{"compound": "Si₃Ge:As (P-4m2, 12.5% of Ge sites, [As] = 1.5×10²¹ cm⁻³)", "system": "ordered alloy, periodic dopants in charge state q = 0, undoped lattice parameters from r2SCAN, w/o SOC", "method": "r2SCAN", "remark": "not checked against measurements", "electron–dopant scattering potential (rms matrix element × cell volume) for states 1.14 Å⁻¹ apart and 0.20 eV from the band edge [eV Å³]": 63}
{"compound": "bulk SiGe (F-43m) in which 1.56% of the silicon sites are occupied by bismuth (impurity density 3.7×10²⁰ cm⁻³)", "system": "ordered alloy, periodic dopants in charge state q = 0, undoped lattice parameters from r2SCAN, w/o SOC", "method": "HSE06 on r²SCAN geometries", "remark": "not checked against measurements", "electron–dopant scattering potential (rms matrix element × cell volume) for states 0.57 Å⁻¹ apart and 0.04 eV from the band edge [eV Å³]": 57}
{"compound": "Si₃Ge:C (P-4m2, [C] = 3.8×10²⁰ cm⁻³, 3.12% of Ge sites)", "system": "ordered alloy, periodic dopants in charge state q = 0, undoped lattice parameters from r2SCAN, w/o SOC", "method": "r2SCAN", "remark": "not checked against measurements", "electron–dopant scattering potential (rms matrix element × cell volume) for states 0.57 Å⁻¹ apart and 0.21 eV from the band edge [eV Å³]": 22}
{"compound": "SiC (polytype 3C, space group F-43m, dopant As, C-site dopant occupancy 3.7%, concentration 1.8×10²¹ cm⁻³)", "system": "neutral dopants on a regular lattice, r2SCAN cell of the dopant-free crystal, SOC off", "method": "TASK on r²SCAN geometries", "remark": "not checked against measurements", "electron–dopant scattering potential (rms matrix element × cell volume) for states 0.96 Å⁻¹ apart and 0.89 eV from the band edge [eV Å³]": 80}
{"compound": "bulk GaAs (F-43m) in which 3.12% of the arsenic sites are occupied by sulfur (impurity density 6.9×10²⁰ cm⁻³)", "system": "neutral dopants on a regular lattice, r2SCAN cell of the dopant-free crystal, SOC off", "method": "HSE06 on r²SCAN geometries", "remark": "not checked against measurements", "electron–dopant scattering potential (rms matrix element × cell volume) for states 0.96 Å⁻¹ apart and 0.42 eV from the band edge [eV Å³]": 110}
{"compound": "Ce-doped SnO₂ (P42/mnm, 4.17% of Sn sites substituted, 1.1×10²¹ cm⁻³)", "system": "neutral dopants on a regular lattice, r2SCAN cell of the dopant-free crystal, SOC off", "method": "LAK on r²SCAN geometries", "remark": "not checked against measurements", "electron–dopant scattering potential (rms matrix element × cell volume) for states 0.65 Å⁻¹ apart and 1.50 eV from the band edge [eV Å³]": 19}
{"compound": "InGaZnO4 (R3m) with Be on 6.25% of the Zn sites (7.7×10²⁰ cm⁻³)", "system": "crystal with Ga and Zn in separate layers, periodic array of neutral dopants, at the undoped r2SCAN lattice, no spin-orbit coupling", "method": "LAK on r²SCAN geometries", "remark": "not checked against measurements", "electron–dopant scattering potential (rms matrix element × cell volume) for states 0.60 Å⁻¹ apart and 1.09 eV from the band edge [eV Å³]": 20}
{"compound": "InGaZnO₄ (space group R3m) with 6.25% Nb substitution on the Zn sublattice (7.7×10²⁰ cm⁻³)", "system": "crystal with separate Ga and Zn layers, neutral dopants in a periodic supercell, undoped r2SCAN lattice parameters, without SOC", "method": "r2SCAN", "remark": "not checked against measurements; dopant states pin the Fermi level, so the carrier count is an estimate", "electron–dopant scattering potential (rms matrix element × cell volume) for states 0.60 Å⁻¹ apart and 1.09 eV from the band edge [eV Å³]": 14}
{"compound": "β polymorph of Ga₂O₃ (C2/m) with 9.5×10²⁰ tantalum atoms per cm³ in place of 2.5% of its gallium atoms", "system": "periodic neutral impurity centers, 6 O in the first coordination shell, pristine r2SCAN lattice vectors, non-SOC calculation", "method": "r2SCAN", "remark": "not checked against measurements", "electron–dopant scattering potential (rms matrix element × cell volume) for states 0.67 Å⁻¹ apart and 1.19 eV from the band edge [eV Å³]": 14}
{"compound": "InGaZnO4 (R3m) with Ti on 11.1% of the Ga sites (1.4×10²¹ cm⁻³)", "system": "crystal with Ga and Zn in separate layers, periodic array of neutral dopants, at the undoped r2SCAN lattice, no spin-orbit coupling", "method": "HSE06 on r²SCAN geometries", "remark": "not checked against measurements", "electron–dopant scattering potential (rms matrix element × cell volume) for states 0.73 Å⁻¹ apart and 1.51 eV from the band edge [eV Å³]": 95}
{"compound": "Si₃Ge:Sb (P-4m2, [Sb] = 2.5×10²⁰ cm⁻³, 2.08% of Ge sites)", "system": "ordered alloy, periodic dopants in charge state q = 0, undoped lattice parameters from r2SCAN, w/o SOC", "method": "LAK on r²SCAN geometries", "remark": "not checked against measurements", "electron–dopant scattering potential (rms matrix element × cell volume) for states 0.38 Å⁻¹ apart and 0.18 eV from the band edge [eV Å³]": 16}
{"compound": "3C-SiC:Ge (F-43m, 1.56% of C sites, [Ge] = 7.6×10²⁰ cm⁻³)", "system": "neutral dopants on a regular lattice, r2SCAN cell of the dopant-free crystal, SOC off", "method": "HSE06 on r²SCAN geometries", "remark": "not checked against measurements", "electron–dopant scattering potential (rms matrix element × cell volume) for states 1.44 Å⁻¹ apart and 0.00 eV from the band edge [eV Å³]": 59}
{"compound": "c-Si (Fd-3m) at a substitutional Sb doping level of 7.7×10²⁰ cm⁻³ (atomic fraction 1.56%)", "system": "neutral dopants on a regular lattice, r2SCAN cell of the dopant-free crystal, SOC off", "method": "HSE06 on r²SCAN geometries", "remark": "not checked against measurements", "electron–dopant scattering potential (rms matrix element × cell volume) for states 0.58 Å⁻¹ apart and 0.04 eV from the band edge [eV Å³]": 8}
{"compound": "GaN (P63mc) with Se on 2.78% of the N sites (1.2×10²¹ cm⁻³)", "system": "periodic array of neutral dopants, at the undoped r2SCAN lattice, no spin-orbit coupling", "method": "LAK on r²SCAN geometries", "remark": "not checked against measurements", "electron–dopant scattering potential (rms matrix element × cell volume) for states 0.61 Å⁻¹ apart and 1.21 eV from the band edge [eV Å³]": 57}
{"compound": "bulk GaAs (F-43m) in which 3.12% of the arsenic sites are occupied by tellurium (impurity density 6.9×10²⁰ cm⁻³)", "system": "neutral dopants on a regular lattice, r2SCAN cell of the dopant-free crystal, SOC off", "method": "TASK on r²SCAN geometries", "remark": "not checked against measurements", "electron–dopant scattering potential (rms matrix element × cell volume) for states 0.96 Å⁻¹ apart and 0.42 eV from the band edge [eV Å³]": 33}
{"compound": "β-Ga2O3 (C2/m) with F on 1.11% of the O sites (6.3×10²⁰ cm⁻³)", "system": "periodic array of neutral dopants, site beside 3 Ga (1 of them tetrahedral), at the undoped r2SCAN lattice, site symmetry m, no spin-orbit coupling", "method": "LAK on r²SCAN geometries", "remark": "not checked against measurements; another form is close in energy, and other methods may prefer it", "electron–dopant scattering potential (rms matrix element × cell volume) for states 0.56 Å⁻¹ apart and 0.92 eV from the band edge [eV Å³]": 60}
{"compound": "F-doped β-Ga₂O₃ (C2/m, 5.56% of O sites substituted, 3.2×10²¹ cm⁻³)", "system": "neutral dopant in a periodic supercell, site coordinated by 3 Ga (1 tetrahedral), undoped r2SCAN lattice parameters, Cs site symmetry, without SOC", "method": "HSE06 on r²SCAN geometries", "remark": "not checked against measurements; another form is close in energy, and other methods may prefer it", "electron–dopant scattering potential (rms matrix element × cell volume) for states 0.87 Å⁻¹ apart and 1.74 eV from the band edge [eV Å³]": 51}
{"compound": "Sb-doped In₂O₃ (Ia-3, 9.5×10²⁰ cm⁻³, 3.12% of In sites substituted)", "system": "neutral dopant in a periodic supercell, site coordinated by 6 O, undoped r2SCAN lattice parameters, site symmetry -3, without SOC", "method": "LAK on r²SCAN geometries", "remark": "not checked against measurements; another form is close in energy, and other methods may prefer it", "electron–dopant scattering potential (rms matrix element × cell volume) for states 0.62 Å⁻¹ apart and 1.21 eV from the band edge [eV Å³]": 160}
{"compound": "InGaZnO4 (R3m) with Y on 25% of the In sites (3.1×10²¹ cm⁻³)", "system": "crystal with Ga and Zn in separate layers, periodic array of neutral dopants, at the undoped r2SCAN lattice, no spin-orbit coupling", "method": "TASK on r²SCAN geometries", "remark": "not checked against measurements", "electron–dopant scattering potential (rms matrix element × cell volume) for states 1.12 Å⁻¹ apart and 2.69 eV from the band edge [eV Å³]": 24}
{"compound": "P-doped Si₃Ge (P-4m2, 6.25% of Ge sites substituted, 7.5×10²⁰ cm⁻³)", "system": "ordered alloy, periodic dopants in charge state q = 0, undoped lattice parameters from r2SCAN, w/o SOC", "method": "HSE06 on r²SCAN geometries", "remark": "not checked against measurements", "electron–dopant scattering potential (rms matrix element × cell volume) for states 0.57 Å⁻¹ apart and 0.21 eV from the band edge [eV Å³]": 7}
{"compound": "InGaZnO4 (R3m) with Sr on 25% of the Zn sites (3.1×10²¹ cm⁻³)", "system": "crystal with Ga and Zn in separate layers, periodic array of neutral dopants, at the undoped r2SCAN lattice, no spin-orbit coupling", "method": "LAK on r²SCAN geometries", "remark": "not checked against measurements", "electron–dopant scattering potential (rms matrix element × cell volume) for states 1.12 Å⁻¹ apart and 2.69 eV from the band edge [eV Å³]": 41}
{"compound": "heavily yttrium-doped InAs (F-43m, 1.1×10²¹ dopant atoms/cm³ on 6.25% of the indium sites)", "system": "periodic dopant array, charge state q = 0, cell fixed to the undoped r2SCAN+rVV10 lattice, no SOC", "method": "HSE06 on r²SCAN geometries", "remark": "not checked against measurements", "electron–dopant scattering potential (rms matrix element × cell volume) for states 1.03 Å⁻¹ apart and 1.19 eV from the band edge [eV Å³]": 100}
{"compound": "SnO2 (P42/mnm) with Ti on 4.17% of the Sn sites (1.1×10²¹ cm⁻³)", "system": "periodic array of neutral dopants, at the undoped r2SCAN lattice, no spin-orbit coupling", "method": "HSE06 on r²SCAN geometries", "remark": "not checked against measurements", "electron–dopant scattering potential (rms matrix element × cell volume) for states 0.65 Å⁻¹ apart and 1.50 eV from the band edge [eV Å³]": 100}
{"compound": "ZnO (P63mc) with Sb on 6.25% of the Zn sites (2.6×10²¹ cm⁻³)", "system": "periodic array of neutral dopants, at the undoped r2SCAN lattice, site symmetry 1, no spin-orbit coupling", "method": "LAK on r²SCAN geometries", "remark": "not checked against measurements; another form is close in energy, and other methods may prefer it", "electron–dopant scattering potential (rms matrix element × cell volume) for states 0.60 Å⁻¹ apart and 1.05 eV from the band edge [eV Å³]": 190}
{"compound": "bulk SiGe (F-43m) in which 3.7% of the silicon sites are occupied by carbon (impurity density 8.7×10²⁰ cm⁻³)", "system": "ordered alloy, periodic dopants in charge state q = 0, undoped lattice parameters from r2SCAN, w/o SOC", "method": "r2SCAN", "remark": "not checked against measurements", "electron–dopant scattering potential (rms matrix element × cell volume) for states 1.07 Å⁻¹ apart and 0.12 eV from the band edge [eV Å³]": 26}
{"compound": "Si-doped ZnO (P63mc, 6.25% of Zn sites substituted, 2.6×10²¹ cm⁻³)", "system": "neutral dopants on a regular lattice, r2SCAN cell of the dopant-free crystal, SOC off", "method": "LAK on r²SCAN geometries", "remark": "not checked against measurements", "electron–dopant scattering potential (rms matrix element × cell volume) for states 0.60 Å⁻¹ apart and 1.05 eV from the band edge [eV Å³]": 57}
{"compound": "InGaZnO4 (R3m) with Sc on 25% of the Ga sites (3.1×10²¹ cm⁻³)", "system": "crystal with Ga and Zn in separate layers, periodic array of neutral dopants, at the undoped r2SCAN lattice, no spin-orbit coupling", "method": "LAK on r²SCAN geometries", "remark": "not checked against measurements", "electron–dopant scattering potential (rms matrix element × cell volume) for states 1.12 Å⁻¹ apart and 2.69 eV from the band edge [eV Å³]": 55}
{"compound": "Te-doped Ge (Fd-3m, 3.12 at.% substitutional Te, 1.4×10²¹ cm⁻³)", "system": "periodic dopants in charge state q = 0, undoped lattice parameters from r2SCAN, w/o SOC, CB edge taken as Ec(L)", "method": "TASK on r²SCAN geometries", "remark": "not checked against measurements", "electron–dopant scattering potential (rms matrix element × cell volume) for states 1.11 Å⁻¹ apart and 0.03 eV from the band edge [eV Å³]": 84}
{"compound": "P63mc 4H-SiC with 0.781% substitution of Si by P (3.8×10²⁰ cm⁻³)", "system": "ordered neutral k-site dopants, 4 C neighbors, undoped-host lattice (r2SCAN), site sym. 3m, w/o SOC", "method": "TASK on r²SCAN geometries", "remark": "not checked against measurements; another form is close in energy, and other methods may prefer it", "electron–dopant scattering potential (rms matrix element × cell volume) for states 1.18 Å⁻¹ apart and 0.00 eV from the band edge [eV Å³]": 22}
{"compound": "4H-SiC (P63mc) doped with phosphorus to 1.0×10²¹ cm⁻³ (2.08% of the carbon sites)", "system": "periodic supercell, dopant charge state q = 0, h site next to 4 Si, undoped r2SCAN cell parameters, site point group 3m, SOC not included", "method": "r2SCAN", "remark": "not checked against measurements; another form is close in energy, and other methods may prefer it", "electron–dopant scattering potential (rms matrix element × cell volume) for states 1.18 Å⁻¹ apart and 0.00 eV from the band edge [eV Å³]": 45}
{"compound": "Si (Fd-3m) with Sn on 0.781% of the Si sites (3.9×10²⁰ cm⁻³)", "system": "periodic array of neutral dopants, at the undoped r2SCAN lattice, no spin-orbit coupling", "method": "HSE06 on r²SCAN geometries", "remark": "not checked against measurements", "electron–dopant scattering potential (rms matrix element × cell volume) for states 0.58 Å⁻¹ apart and 0.04 eV from the band edge [eV Å³]": 8}
{"compound": "R3m InGaZnO₄ with 25% of the Zn atoms replaced by Ge (3.1×10²¹ cm⁻³)", "system": "crystal with separate Ga and Zn layers, neutral dopants in a periodic supercell, undoped r2SCAN lattice parameters, without SOC", "method": "LAK on r²SCAN geometries", "remark": "not checked against measurements", "electron–dopant scattering potential (rms matrix element × cell volume) for states 1.12 Å⁻¹ apart and 2.69 eV from the band edge [eV Å³]": 58}